Within HISS+SOC, TiCuAl4 (space group #65) is found to have a volume of 18.0 Å³ per atom.
Within DFT-LDA, ordered In0.5Ga0.5As0.5Sb0.5 (space group #99) is found to have a volume of 24.7 Å³ per atom.
Within MACE-MPA-0 (machine-learned potential), NaLiZnO2 (space group #156) is found to have a volume of 11.3 Å³ per atom.
MgPt2In (space group #139) was studied in GGA-PBEsol, where its volume equals 16.3 Å³ per atom.